First-principles data

Task: estimate the rev-vdW-DF2 result for Cu(P(CH3)3)(acac) adsorbed on Al/Cu-terminated η2-CuAl(001) (axes b < c < a) (acac: acetylacetonate).
Answer: Cu-P bond length within the adsorbate 2.24 Å and longest C-P bond length within the adsorbate 1.84 Å